DFT results

Fr2NaInF6 (Fm-3m), (110) surface, 12.7 Å film
functional: r²SCAN
ionization potential: 7.90 eV

Zr5Cu3 (#123)
functional: HISS
density of states within about 0.4 eV of the Fermi energy: 0.655 states/eV per atom

ZrAuIn(10-10) (#189), 18.7 Å slab
functional: r2SCAN+SOC
remark: doubtful: it includes the strain energy of another functional's geometry
surface energy per unit area: 1.57 J m⁻²

NiAs-type CoSb (P63/mmc)
functional: PBEsol+DMFT
max. long-lived d moment (PM state): 0.145 μB
highest instantaneous on-site magnetic moment of the d electrons: 1.354 μB

Ta2V3Rh (#194)
functional: r2SCAN+SOC
density of states within about 0.4 eV of the Fermi energy: 0.903 states/eV per atom

Cu3VSSe3 (#160)
functional: HSE06
a: 7.853 angstrom
c-axis length: 9.917 angstrom
mass per unit volume: 4.802 g/cm3
mean nearest-neighbour (NN) spacing: 2.274 angstrom
average bond length from Se to its 4 closest atoms: 2.395 angstrom

Ni2InGa2(0001) (#164), 9.7 Å slab
functional: PBEsol
surface energy per unit area: 1.50 J m⁻²

Mn5PtC2 (#71)
functional: MACE-MPA-0 (machine-learned potential)
remark: doubtful: the cell is unstable against strain in DFT
incompressibility: 205 GPa

Ir6Zn5Ge (#65)
functional: HSE06
density of states within about 0.4 eV of the Fermi energy: 0.250 states/eV per atom

Bi2OSF2 (Pmc21), (110) surface, 3.4 Å film
functional: LDA
remark: doubtful: it includes the strain energy of another functional's geometry
surface energy per unit area: 0.51 J m⁻²

Sc6OsTe2 (#189), Br_Te center, 1 of 6 replaced
functional: HSE06
density of states within about 0.4 eV of the Fermi energy: 0.677 states/eV per atom

Co2VGe2 (I4/mmm)
functional: HISS
remark: doubtful: the cells may be in different spin or electronic states, so their differences needn't come from the stated change
density of states within about 0.4 eV of the Fermi energy: 0.219 states/eV per atom
degree of spin polarisation around EF: -56.08 %
maximum spin magnetic moment on a single atom: 2.618 μB

HgZnSTe (#8)
functional: HSE06
mass per unit volume: 6.494 g/cm3
mean nearest-neighbour (NN) spacing: 2.525 angstrom
a: 15.57 angstrom
lattice parameter b: 4.265 angstrom
c-axis length: 7.361 angstrom
conventional unit cell angle β: 117.0 degrees

TiMoS2Se2 (P3m1)
functional: HSE06+D3(BJ)
density of states within about 0.4 eV of the Fermi energy: 0.155 states/eV per atom

Ta4WSe10 (#8), sheet, number of layers: 2
functional: LDA
calculated band-gap energy: 0.00 eV

SrAs2Se2S2 (#1)
functional: r²SCAN
incompressibility: 21 GPa

Ta3W3C2N4 (#156), V_Ta^{0} center (site 1 of 3), 48-atom cell, μi = μi(pure element)
functional: PET-OMat-S (machine-learned potential)
defect formation energy: 1.95 eV

SrMg2In9 (#123), Mg_In^{0} center (site 4 of 4), 24-atom cell, μi = μi(pure element)
functional: SevenNet-l3i5 (machine-learned potential)
remark: doubtful: it relaxed to a cell whose proportions differ from the given one's by over 8%
defect formation energy: 0.10 eV

Zr3TiS4Se4 (#8)
functional: vdW-DF-C09
remark: doubtful: the gap is so narrow that the bands may be inverted
me*: 0.76 m0

MoCr8, (101) film, around 8 Å thick, {310} surface in the parent cubic setting, substitutional Fe on the outermost Cr sites
functional: PBEsol
density of states within about 0.2 eV of the Fermi energy: 1.119 states/eV per atom
degree of spin polarisation around EF: -5.80 %
maximum spin magnetic moment on a single atom: 2.220 μB

cotunnite-type CaF2
functional: GW (G0W0@r2SCAN)
calculated maximum bandgap in the neighbourhood of the Fermi energy: 11.26 eV
calculated occupied-unoccupied gap: 11.26 eV
lab value: CaF2 (Fm-3m): band gap = 12.0 eV (approximate value)

Rh2Co3Ni (C2/m)
functional: SevenNet-l3i5 (machine-learned potential)
volume per atom: 12.2 A^3/atom

IrNi6Cu2Ag3 (Immm)
functional: optPBE-vdW
remark: doubtful: it includes the strain energy of another functional's geometry
enthalpy of mixing ΔH_mix from the Immm end members IrNi6Cu5 and IrNi6Ag5: 41.36 meV/atom

HfTi3C2As2 (#156)
functional: HSE06
remark: doubtful: it includes the strain energy of another functional's geometry
enthalpy of formation: -1.03 eV atom⁻¹

LaAu2In2(100) (#139), 6.5 Å slab
functional: r²SCAN
vacuum work function: 3.88 eV

RbNaS (#129), Pb_Na center, 1 of 8 replaced
functional: PBEsol
energy of substitution: 2.77 eV

Nb2Mo3N5 (P-6m2), neutral Mo vacancy (site 2 of 2), 40-atom cell, from the pure elements
functional: PET-OMAD-S (machine-learned potential)
defect formation energy: 0.45 eV

SnMoSe4, Br_Se center (next to 2 Mo and 1 Sn) in a sheet, 1 of 24 replaced
functional: HSE06
remark: doubtful
vacuum work function: 5.69 eV

SrCaPb4Sn2Te8 (#139)
functional: r²SCAN
me*: 0.15 m0

Mg5Ta4 (#139)
functional: optB88-vdW
remark: doubtful: it includes the strain energy of another functional's geometry
enthalpy of formation: 0.16 eV atom⁻¹

β-InSe, Be_Se center, 1 of 16 replaced
functional: HSE06+D3(BJ)
calculated occupied-unoccupied gap: 0.000 eV

Cs2UBr6 (#225), V_Cs^{0} center, 36-atom cell, μi = μi(pure element)
functional: PBEsol
defect formation energy: 2.53 eV